Crystal  Space group  System  Method  Remark  Result
RuPt₂Au  #166  -  PET-OMAD-S (machine-learned potential)  without LO-TO splitting  highest optical phonon frequency at Γ 213 cm⁻¹
Cs3PS3  R3m  neutral Li interstitial, 56-atom cell  r2SCAN meta-GGA  -  theoretical largest energy gap near the Fermi level 1.122 eV; theoretical HOMO-LUMO energy gap ΔEHL 1.122 eV
Rb₂WClBr₅  #107  -  HISS  -  electronic density of states near the Fermi level (within about 0.4 eV) 0.027 states/eV per atom
InGa₂Te₃  #8  freestanding sheet, 2 layers  rVV10  -  mh* (harmonic average over directions) 0.884 m_0
VPd₅ (010) surface  #65  17.1 Å film  HISS  -  magnetization M 0.27 Bohr magnetons per atom
Mg₂Ge₂PAs₃  #5  substitutional indium impurity at the germanium site, 1 in 8  PET-MAD-S 1.6+D3(BJ) (machine-learned potential)  -  substitutional energy -0.10 eV
NiSn₆Bi (110) surface  #12  17.1 Å film  r²SCAN+rVV10  -  work function 4.30 eV
MgI₂  #156  freestanding sheet, 2 layers  rVV10  -  energy of cleavage 0.27 J m-2